DFT results

CuO<sub>6</sub>PtTe (space group C2/c, #15) by DFT (r2SCAN) -> calculated smallest direct gap 0.70 eV, calculated fundamental gap including spin–orbit effects 0.61 eV